We ran r2SCAN+rVV10 on FeTaSe4 (Pmn21, no. 31) and found that its Fe 3d partial density of states at the Fermi level per eV per Fe atom is 0.19, its Ta 5d partial density of states at the Fermi level per eV per Ta atom is 0.23 and its Se 4p partial density of states at the Fermi level per eV per Se atom is 0.16.
When Li3Tl3MgCl8 (R-3m, no. 166) is calculated with r2SCAN+rVV10, the effective mass of holes in the a–b plane is 2.8 mₑ and the c-axis hole effective mass is 0.35 mₑ.